Calculated properties

When Sc₃AlO₆ (Cmc2₁) is calculated with r²SCAN, the lattice thermal conductivity along the most conductive direction at 300 K (BTE, r2SCAN) is 5.76 W/m·K.

We ran r2SCAN+rVV10 on CaSc₂O₄ (calcium scandate) (Pnma) and found that its E_form is -3.77 eV per atom.

When Sc7Al3 (Cmmm) (wavelength: 800, thickness: 10) is calculated with r²SCAN, the CIELAB b* is 10, the chroma is 10, the total solar absorptance of a smooth, flat surface is 42 %, the luminous transmittance in daylight (10 nm film) is 34 %, the spectral bandwidth of optical hyperbolicity is 0.00 eV and the difference in reflectivity between polarization directions at a wavelength of 800 nm is 6 points.

When AlGeTe (R-3m) is calculated with r2SCAN+D4, the E_form is -0.33 eV per atom.

When the (102) face of MgCd₂ZnTe₄ (I4̄2m) is calculated with r²SCAN, the surface energy per unit area is 0.30 J m-2.

We ran r2SCAN, from the optical spectrum on AuGeTe (Pmn2₁) and found that its free-carrier plasma energy is 3.69 eV.

When CsTe₄ (P2₁/c) is calculated with DD-r2SCANH with spin-orbit coupling, the computed E_g is 0.90 eV.

We ran r²SCAN on the (101̄2) face of Ti₁₀Si₃As₃ (P6̄2m) and found that its work function is 4.12 eV.